First-principles data

crystal; method; difference between the lowest direct and fundamental band gaps (E_dir − Eg) in DD-r2SCANH [eV]
marcasite-type RuP₂; DD-r²SCANH with spin-orbit coupling; 0.55